First-principles data

At the PBEsol on HSE06 geometries level, an interstitial cobalt atom in alpha-Al2O3 (charge +2, spin 3/2, about Ci symmetry, nucleus: Al with 6 O at 1.82 to 1.99 Å and 1 Co at 2.25 Å, 2.25 Å from the atom with the most spin, mean of 2 alike) (remark: the isotropic part lacks core polarization) shows an isotropic ²⁷Al hyperfine coupling a of -6.78 MHz and an axial ²⁷Al hyperfine coupling b (A∥ = a + 2b) of 1.06 MHz.